Calculated properties

Task: estimate the a mean-field microkinetic model on optB88-vdW//rev-vdW-DF2 (worse than guessing on published processes) result for Ir growth on Ir(211) by thermal ALD, half-cycle A: Ir(CH2CHCH2)3, half-cycle B: N2H4 (doses: 10 Pa for 2 s then 100 Pa for 10 s, with 5 s purges) (remark: this model missed its lab check; every site acts as a step edge in the model; the precursor already loosens a ligand as it lands; the model has no sink for the precursor's carbon, so any that stays limits growth; unlimited, CVD-like growth from an endless supply of gas, with solid C favoured).
Answer: net Ir atom uptake per ALD cycle at 300 °C 39 atoms/nm² and net Ir atom uptake per ALD cycle at 400 °C 46 atoms/nm²